Computed values

HISS gives a regular Si-Si bond plus N near the SiO₂-on-Si(001) interface (distance from interface 2 into the amorphous SiO₂: 0.2 Å) (remark: one site in one model; not checked against measurements) a binding energy (positive if bound) relative to a free N atom (charge 0 before and after) of 4.90 eV.